DFT-LDA predicts that CuIn3 (#156) (remark: doubtful: it includes the strain energy of another functional's geometry) has a ΔHf of 0.11 eV atom⁻¹. DFT (PBEsol) predicts that Mg2Gd3Cd (Cmmm) has an average volume per atom of 26.5 Å³ per atom. rigid-ion Morse (force field) predicts that pseudowollastonite-type SrSiO3 (-0.5% (010) biaxial strain) has a strain energy of 0.222 meV/atom and an avg. in-plane stress (+ = tension) of -0.470 GPa. DFT (PBEsol) predicts that NiAgPd2In2 (#156) has a density of states N(E) averaged over approximately EF ± 0.2 eV of 0.444 states/eV per atom. DFT (r2SCAN) gives NbMoW2Ru4Co8 (I4mm) (at 7.5 GPa) an average volume per atom of 12.1 Å³ per atom. GAM predicts that Ag3Ni4Si (#123) (at 9 GPa) (remark: doubtful: the average over energy may be far from the value at the Fermi level itself, and can even change the other way) has a density of states N(E) averaged over approximately EF ± 0.2 eV of 0.838 states/eV per atom. hybrid DFT (HSE06) gives YMnCuSb2 (#119) (remark: not the ground state) a density of states N(E) averaged over approximately EF ± 0.2 eV of 0.424 states/eV per atom, a degree of spin polarisation around EF of -22.57 % and a largest single-site spin moment (m_max) of 4.116 μ_B. SCAN gives Sc3BN4 (Imm2) a hole effective mass (harmonic mean over directions) of 0.759 m0. PBEsol+SOC predicts that Cr2P (Pnma) has a magnetization M of 0.32 μB/atom. DFT (PBEsol) predicts that SnGeCSi5 (#16) (uniaxially strained by +3% along [001]) has a density of states N(E) averaged over approximately EF ± 0.2 eV of 0.204 states/eV per atom, a strain energy of 5.378 meV/atom and a σ_uniaxial (tensile > 0) of 2.893 GPa. GW (G₀W₀@r2SCAN) gives ordered ZnSe0.2Te0.8 (#82) a calculated minimum vertical band gap of 2.371 eV and a median optical excitation energy of 5.625 eV. MS0 gives Sr2Ga2Bi (#65) (+1% (001) biaxial strain) a density of states N(E) averaged over approximately EF ± 0.2 eV of 0.535 states/eV per atom. DFT (PBEsol) gives Cr4Fe3Ni (#115) an average volume per atom of 10.6 Å³ per atom. DFT (PBEsol) predicts that Mg2NaAlTe4 (#121) (remark: without LO-TO splitting) has an ω_max(Γ) of 311 cm⁻¹. DFT (r2SCAN) predicts that VMnCoCu (#47) (remark: doubtful) has a bulk elastic modulus of 129 GPa. DFT (r2SCAN) gives Ta4Pd (#87) (at 2.5 GPa) a change in cell volume of -1.176 %.